Calculated properties

Formula  Space group  Case  Functional  Remark  Isotropic ²⁷Al hyperfine coupling a [MHz]  Axial ²⁷Al hyperfine coupling b (A∥ = a + 2b) [MHz]
AlN (aluminum nitride)  -  C dopant on a N site next to a Ti dopant on an Al site (C_N–Ti_Al), charge -1, spin 1/2, about Cs symmetry, nucleus: Al with 4 N at 1.85 to 1.90 Å, 3.14 Å from the atom with the most spin, mean of 2 alike  hybrid DFT (HSE06)  the isotropic part lacks core polarization  8.77  0.75
alpha-alumina  -  Ca dopant on an Al site next to a Hf dopant on an Al site (Ca_Al–Hf_Al), charge -1, spin 1/2, about C3 symmetry, nucleus: Al with 6 O at 1.85 to 1.98 Å, 5.12 Å from the atom with the most spin, mean of 3 alike  r2SCAN on HSE06 geometries  the isotropic part lacks core polarization  2.50  0.21
ferroelectric orthorhombic hafnium oxide  -  Al dopant on a Hf site next to an Y dopant on a Hf site (Al_Hf–Y_Hf), charge -1, spin 1/2, about C1 symmetry, nucleus: Al with 6 O at 1.90 to 2.04 Å, part of the defect, 1.9 Å from the atom with the most spin  r2SCAN on HSE06 geometries  this charge is never the stable one; the electron may be partly the host's own; the isotropic part lacks core polarization  -27.5  0.76
cubic diamond (carbon)  -  Al on a lattice site next to Be on a lattice site (Al_C–Be_C), charge +1, spin 1, about C3v symmetry, nucleus: Al with 1 Be at 1.94 Å and 6 C at 1.96 to 2.14 Å, part of the defect, 1.96 Å from the atom with the most spin  r2SCAN on HSE06 geometries  the isotropic part lacks core polarization  -46.8  -4.06
hexagonal La2O3  P-3m1  Al on La's site next to F on O's site, charge 0, spin 1/2, on the O site with 6 La at a mean 2.73 Å, about C1 symmetry, nucleus: Al with 4 O at 1.79 to 1.81 Å, part of the defect, 3.95 Å from the atom with the most spin  DD-PBE0 on HSE06 geometries  the cell is far too small for this state; the isotropic part lacks core polarization  15.4  0.36
HfZrO4 (HZO)  #7  Al dopant on a Hf site next to a Ta dopant on a Hf site (Al_Hf–Ta_Hf), polar orthorhombic phase, Hf and Zr in alternate (001) planes, charge -1, spin 1/2, about C1 symmetry, nucleus: Al with 6 O at 1.89 to 2.12 Å, part of the defect, 3.75 Å from the atom with the most spin  DD-PBE0 on HSE06 geometries  the isotropic part lacks core polarization  0.24  0.37